First-principles data

Task: estimate the r2SCAN+rVV10 result for a surface O atom (bonded to 3 Al, and to Ti of the adsorbate; 1.8 Å below the adsorbate-free surface's top heavy atom) beside intact adsorbed Ti(OiPr)4 on amorphous Al2O3 bearing 7.2 OH groups per square nanometer (coverage 0.45 per nm²) (remark: one small patch, and a learned potential made the glass; the surface is metastable, as it has a lower form; a bond of the surface opens).
Answer: O-Al bond length (min) 1.82 Å, distance from O to its farthest bonded Al neighbor 1.92 Å and substrate–adsorbate bond distance d(O–Ti) 2.28 Å